Within ωB97M-V//r2SCAN+rVV10, the etch step *OH + *OH → *O + H2O(g) (H2O forming from OH and a neighbouring OH; once the site has reacted with 2 HCl) on uncovered amorphous HfO₂ surface (cell area 1.19 nm²) (remark: not checked against measurements; one patch of a glass that a learned potential made; the initial surface may have a lower form) is found to have a reaction energy including product desorption of 2.21 eV and a ΔEr for forming the adsorbed products, before they desorb of 0.92 eV.
Mo(PF₃)₄ adsorbed on the Mo (110) facet was studied in r2SCAN+rVV10//rev-vdW-DF2 (remark: the same calculation in rev-vdW-DF2 missed its lab check), where its E_form using solid Mo and HF, PH₃ and H₂ gases as references equals -10.91 eV.
The reaction Al(CO)* + 3 F* → Al vacancy + AlF3(CO)(g) at a top Al atom (originally bonded to 2 O and 2 F) on a-Al₂O₃ with an areal fluorine density of 7.2×10¹⁴ cm⁻² (cell area 1.11 nm²) was studied in rev-vdW-DF2//r2SCAN+rVV10 (remark: not checked against measurements; a state may be metastable; one patch of a glass that a learned potential made; the surface is metastable, as it has a lower form), where its desorption energy of the etching product equals 2.28 eV.
RuO4 adsorbed on a full inhibitor layer of thiophene (bound by thiophene → C4H4S*; 2.5 per nm²) on bare Ru(0001) slab (supercell area of 1.57 nm²) was studied in transition-state theory on optB88-vdW//r2SCAN+rVV10 (remark: not checked against measurements; with estimated vibrations), where its molecular desorption activation energy from the local Arrhenius slope at 250 °C equals 2.69 eV, its 150 °C rate constant for desorption as the intact molecule, as log10(k/s⁻¹) equals -14.4, its 250 °C rate constant for desorption as the intact molecule, as log10(k/s⁻¹) equals -8.2 and its 350 °C rate constant for desorption as the intact molecule, as log10(k/s⁻¹) equals -4.1.
Within HSE06 hybrid DFT, a defect pair of a vacant N site and H at an interstitial site in Si₂N₂O in Cmc2₁ (charge -1, spin 1/2, about C1 symmetry, nucleus: O with 2 Si at 1.62 to 1.66 Å, 1.66 Å from the atom with the most spin) (remark: this charge is never the stable one) is found to have a ¹⁷O HFC principal value Aii (lowest in magnitude) of -6.50 MHz, a principal component of A(¹⁷O) with the second-largest magnitude of -7.00 MHz, a largest-magnitude principal value of the ¹⁷O hyperfine tensor of -15.6 MHz and a core correction A1c to the ¹⁷O Fermi-contact hyperfine coupling of 1.86 MHz.
An In atom (with a share of the trapped electrons; neighbours O at 2.21, 2.22, 2.22 and 2.25 Å; H at 1.97 Å; nearest metal In at 2.87 Å; 1.97 Å from the defect) at an O vacancy holding one H (charge -1; as H on metal; the missing O was bonded to 2 In and 1 Zn; nearest metals In at 2.0 Å, In at 2.1 Å, Zn at 2.4 Å, Ga at 2.8 Å and Ga at 2.9 Å) in glassy InGaZnO₄ was studied in HSE06 on r2SCAN geometries (remark: such values missed their lab check, which had only other elements; a learned potential made the glass; metals trap two of the electrons, and in HSE06 such forms are almost never as stable as charge +1; the sign means little, as η is near 1), where its C_Q (e²qQ/h) of ¹¹⁵In equals -84 MHz and its η (EFG) equals 0.96.
The reaction La* + 3 F* + 2 HI(g) → La vacancy + LaFI2(g) + 2 HF(g) at a top La atom (originally bonded to 9 F) on LaF₃ (0001) surface (cell area 1.33 nm²) was studied in ωB97M-V//r2SCAN+rVV10 (remark: r2SCAN+rVV10 missed its lab check on which materials etch), where its energy change of the overall reaction per etched atom equals 6.56 eV.
the gas-phase dissociative ionization e⁻ + HfEtCl → HfCl + C2H5⁺ + 2 e⁻ was studied in CCSD(T)//ωB97X-D3(BJ) (remark: not checked against measurements; the spin-orbit correction may lower a closed shell slightly too much), where its 0 K thermochemical threshold energy equals 11.02 eV.
the gas-phase reaction TiF2(OH)2 → TiF2(OH) + OH was studied in a collision-limit estimate on CCSD(T)//PBE0-D3(BJ) (remark: not checked against measurements), where its maximum possible log10 k∞ at 200 °C, k∞ in s⁻¹ equals -31.1, its maximum possible log10 k∞ at 300 °C, k∞ in s⁻¹ equals -22.7 and its maximum possible log10 k∞ at 400 °C, k∞ in s⁻¹ equals -16.8.
A defect pair of a P substitutional on C and a Sc substitutional on Si in 4H-SiC (4H phase, defect charge +1, point group Cs but approximately C3v) was studied in HSE06 at r2SCAN's lattice, where its average P–Si bond length over 3 bonds to the defect P equals 2.145 angstrom.
Within HSE06 on r2SCAN geometries, In₂O₃:Zr (Ia-3, [Zr] = 9.5×10²⁰ cm⁻³, 3.12% of In sites) (neutral dopants periodically arranged on sites of symmetry 2 with 6-fold oxygen coordination, undoped lattice constants from r2SCAN, SOC omitted) (remark: not checked against measurements) is found to have a calculated Eg (undoped host) of 2.587 eV.
Within transition-state theory on r2SCAN+rVV10, a full inhibitor layer of butylphosphonic acid (bound by BuPO3H2 → BuPO3H2*) on TiN(111), with a full layer of O in the places of the next N, and H on one O in three (1.62 nm² cell, 4.9 molecules per nm²) (remark: this method missed its lab check on layers' densities and losses) is found to have a 150 °C rate constant for desorption as the intact molecule, as log10(k/s⁻¹) of 0.6, a 250 °C rate constant for desorption as the intact molecule, as log10(k/s⁻¹) of 4.3, a 350 °C rate constant for desorption as the intact molecule, as log10(k/s⁻¹) of 6.8 and a 450 °C rate constant for desorption as the intact molecule, as log10(k/s⁻¹) of 8.5.
Within transition-state theory on optB88-vdW//r2SCAN+rVV10, the reaction HfCp(NMe2)3 → C11H22HfN3* + H* (by C-H scission; HfCp(NMe2)3 = (cyclopentadienyl)tris(dimethylamido)hafnium) at a full inhibitor layer of trimethylamine (bound by NMe3 → C3H8N* + ½ H2; 3.4 per nm²), less one molecule per cell, on bare W(110) slab (cell footprint 1.48 nm², gas pressure set to 10 Pa) (remark: not checked against measurements; with estimated vibrations) is found to have an Arrhenius activation energy referenced to the adsorbed state at 250 °C of 0.88 eV, a log10 of the rate constant from the adsorbed state in s⁻¹ at 250 °C of -0.2, a decadic logarithm of the reverse reaction rate constant, k in s⁻¹, at 250 °C of 6.4 and a log10 of the reactive sticking probability at 250 °C of -8.7.
Within r2SCAN+rVV10, a shorted KNbO₃-based FeCAP (P4mm phase, (001) orientation) with Rh(001) electrodes (17 cation planes thick, ending in NbO2, fcc Rh strained to fit the film, abrupt single-domain model, planes counted from the interface that the polarization points away from) (remark: not checked against measurements) is found to have an average Bader charge of the cations in cation plane 13 of 2.85 e, an average Bader charge of the cations in cation plane 14 of 0.83 e, an average Bader charge of the cations in cation plane 15 of 2.84 e, an average Bader charge of the cations in cation plane 16 of 0.83 e and an average Bader charge of the cations in cation plane 17 of 2.44 e.
A C atom (in C5H7O2; bonded to H and 2 C) of reacted acetylacetone (enol) (split into C5H7O2 (on In) and H (on O)) on clean (111) facet of bixbyite-structured In₂O₃ (areal coverage of 0.56 per square nanometer) was studied in r2SCAN+rVV10 (remark: other products may be lower), where its C-H bond distance equals 1.08 angstrom, its shortest C–C bond equals 1.41 angstrom, its longest C–C bond equals 1.42 angstrom and its vertical distance above the highest heavy atom of the adsorbate-free surface equals 1.5 angstrom.
EtCOOH adsorbed on Si(100)-(2×1), with one H on each dimer atom (undissociated, 0.85 molecules/nm²) was studied in r2SCAN+rVV10 (remark: at best metastable, as a reacted form is lower in r2SCAN+rVV10), where its net Bader charge of the adsorbate equals -0.03 e and its vacuum level shift upon adsorption equals -0.40 eV.